Calculated properties

K2Sb3Te6 (C2/m); r2SCAN+rVV10; formation energy -0.44 eV per atom
ScGaN2 (Pmc21); hybrid DFT (HSE06); formation energy -1.12 eV per atom
Mo2Fe2MgO8Cl2 (C2/m); DFT (r2SCAN); formation energy -1.97 eV per atom
V2ScRb3O8 (P-3m1); DFT (r2SCAN); formation energy -2.77 eV per atom
Ga2GeO5 (P-1); DFT (r2SCAN); formation energy -1.97 eV per atom
Y4O (C2/c); DFT (r2SCAN); formation energy -1.21 eV per atom
La2ZnO4 (Cmce); hybrid DFT (HSE06); formation energy -2.87 eV per atom
AgCoF6 (P-1); r2SCAN+U; formation energy -1.64 eV per atom
Pt3Gd (Pm-3m); DFT (r2SCAN); formation energy -1.00 eV per atom
Ru2BaGe2 (Fddd); DFT (r2SCAN); formation energy -0.54 eV per atom
ordered Sr0.5Ca0.5TiO3 (Cmcm); r2SCAN+rVV10; formation energy -3.50 eV per atom
PtSr4O6 (R-3c); DFT (r2SCAN); formation energy -2.49 eV per atom